Calculated properties

Q: What does r2SCAN give for Cl bound to the Al vacancy in vanadium aluminum carbide V₂AlC (P6₃/mmc, no. 194) (Cl in 3-fold V coordination)?
A: The smallest ħω of the three localized Cl modes in a rigid host lattice is 32 meV, the second-lowest of the three local vibrational mode energies of Cl (host atoms fixed) is 32 meV and the highest Cl vibrational frequency ħω in the rigid-lattice approximation is 38 meV.